First-principles data

When the Ba-Ag compound Ba$_2$Ag in P$\bar{3}$m1 is calculated with PET-OMAD-S (machine-learned potential), the B$_0$ is 12 GPa.

When zirconium platinum sulfide (ZrPt$_3$S$_8$) in P$\bar{3}$m1 is calculated with PET-OMat-S+D3(BJ) (machine-learned potential), the c$_{44}$ is 17.85 GPa and the ν$_H$ is 0.272.

We ran DFT-r2SCAN on BeF$_2$H$_2$Mg in C2 and found that its one-third of the trace of the high-frequency dielectric tensor is 1.889 and its orientationally averaged refractive index in the long-wavelength limit is 1.375.

We ran HSEsol on cesium mercury bromide (Cs$_2$HgBr) in Cmcm and found that its mean atomic volume is 49.4 Å3/atom.

We ran DFT-r2SCAN on barium lanthanum nickel phosphide (BaLaNi$_2$P$_2$) in P$\bar{3}$m1 and found that its ΔE$_f$ is -1.09 eV atom⁻¹.

We ran DFT-PBEsol on the Ti-Rh-Ag compound TiRhAg$_2$ in I4/mmm and found that its lowest Γ-point phonon frequency excluding acoustic modes (imaginary reported as negative) is 78.74 cm^-1.

When CsKH2S2 in Pm (-1% biaxial strain in the (100) plane) is calculated with HISS, the calculated band-gap energy is 4.63 eV.

We ran PET-MAD-S 1.6 (machine-learned potential) on CaINSr in R3m and found that its G$_{Hill}$ is 31.47 GPa, its Hill Young's modulus E$_H$ is 77.68 GPa, its c$_{11}$ is 98.15 GPa, its c$_{12}$ is 33.05 GPa, its c$_{13}$ is 20.69 GPa and its c$_{33}$ is 94.32 GPa.

We ran HSE12s on Al$_2$As$_3$B$_3$Sb$_2$ in Imm2 (at 16 gigapascals) and found that its mean atomic volume is 16.5 Å3/atom.

When the Ag-Cu-In compound AgCuIn$_2$ in I4/mmm is calculated with DFT (LDA) (remark: doubtful: it includes the strain energy of another functional's geometry), the ΔE$_f$ is 0.12 eV atom⁻¹.

We ran DFT-PBEsol on AlGaS5 in I-4 (remark: doubtful) and found that its electron effective mass m* is 0.61 m_e.

When the W-Ni-Mg compound WNi$_3$Mg$_2$ in P4/mmm is calculated with DFT-PBEsol (remark: without LO-TO splitting), the highest optical phonon frequency at Γ is 292 cm^-1.